When LaNi2GeSb [P4/nmm, #129] is calculated with OFR2 (remark: doubtful: it includes the strain energy of another functional's geometry), the formation energy is -0.77 eV atom⁻¹. We ran r²SCAN on Cr3As2O8 [P-1] (remark: not the ground state) and found that its formation energy is -1.61 eV atom⁻¹. We ran PBEsol on Ca3ScNSb2 [Immm, #71] and found that its formation energy is -1.24 eV atom⁻¹. When Zn3MgO [Pm-3m] is calculated with r²SCAN+rVV10, the formation energy is -0.12 eV atom⁻¹. We ran r²SCAN+D3(BJ) on Ti2WS2Se4 [P3m1] and found that its formation energy is -1.04 eV atom⁻¹. We ran PBEsol on SrLaF5 [C2/c] and found that its formation energy is -4.04 eV atom⁻¹. When InSbTe2 [P4/mmm, #123] is calculated with PBEsol, the formation energy is -0.18 eV atom⁻¹. When Ga4Se3S2 [C2/m, #12] is calculated with r²SCAN, the formation energy is -0.52 eV atom⁻¹. We ran PBEsol on VCu3 [P63/mmc, #194] (remark: not the ground state) and found that its formation energy is 0.20 eV atom⁻¹. When ZnRh2Se4 [C2/m, #12] is calculated with SevenNet-l3i5 (machine-learned potential), the formation energy is -0.42 eV atom⁻¹. When In3AuAl3Ge2 [P-62m, #189] is calculated with MS-PBEl, the formation energy is -0.07 eV atom⁻¹. When Sb4S3 [R-3m, #166] is calculated with r²SCAN-L (remark: doubtful: it includes the strain energy of another functional's geometry), the formation energy is -0.15 eV atom⁻¹. When SnWSSe3 [Pm, #6] is calculated with rVV10, the formation energy is -0.33 eV atom⁻¹. We ran PBEsol on TlICl6 [R-3m] and found that its formation energy is -0.42 eV atom⁻¹. When MgTi3C [Pm-3m, #221] is calculated with MS-PBEl, the formation energy is -0.35 eV atom⁻¹. We ran SCAN on Rb3VCO8 [Cm] (remark: doubtful: it includes the strain energy of another functional's geometry) and found that its formation energy is -1.85 eV atom⁻¹. When NbRuNiSi3 [R3m, #160] is calculated with r²SCAN, the formation energy is -0.38 eV atom⁻¹. When Sc3Cu3SeS5 [P31m, #157] is calculated with r²SCAN, the formation energy is -1.48 eV atom⁻¹. When Li2Ta2Se3S [P3m1, #156] is calculated with LDA (remark: doubtful: it includes the strain energy of another functional's geometry), the formation energy is -1.19 eV atom⁻¹. When Nb2MoAl12 [Cm, #8] is calculated with r²SCAN, the formation energy is -0.22 eV atom⁻¹. We ran PBEsol on In3GaP3Sb [Amm2, #38] and found that its formation energy is -0.18 eV atom⁻¹. We ran SCAN+rVV10 on Ni7Au2 [P-62m, #189] (remark: doubtful: it includes the strain energy of another functional's geometry) and found that its formation energy is 0.14 eV atom⁻¹. We ran PET-MAD-S 1.6 (machine-learned potential) on Cu2HgSiSSe3 [Cm, #8] and found that its formation energy is -0.39 eV atom⁻¹. When Cu6S3Se2Te [R3m, #160] is calculated with MACE-MPA-0 (machine-learned potential), the formation energy is -0.15 eV atom⁻¹. When Sc2MnTiO6 [R3] is calculated with r²SCAN, the formation energy is -3.35 eV atom⁻¹. We ran r²SCAN+D3(BJ) on C5H13Cl3N2Zn [P21, #4] and found that its formation energy is -0.45 eV atom⁻¹. When Sc2Se [P63mc, #186] is calculated with SevenNet-l3i5 (machine-learned potential), the formation energy is -0.99 eV atom⁻¹. When TaPt2S2Se4 [P3m1, #156] is calculated with LDA (remark: doubtful: it includes the strain energy of another functional's geometry), the formation energy is -0.55 eV atom⁻¹. We ran optB88-vdW on MoCu3 [Pm-3n, #223] (remark: doubtful: it includes the strain energy of another functional's geometry) and found that its formation energy is 0.54 eV atom⁻¹. We ran mBEEF on Y2CoNi4Ge3 [P-4m2, #115] (remark: doubtful: it includes the strain energy of another functional's geometry) and found that its formation energy is -0.69 eV atom⁻¹. We ran optPBE-vdW on Ti6TaAl5 [Cmmm] and found that its formation energy is -0.32 eV atom⁻¹. When Lu2PBi [P4/nmm, #129] is calculated with HSE06, the formation energy is -0.98 eV atom⁻¹.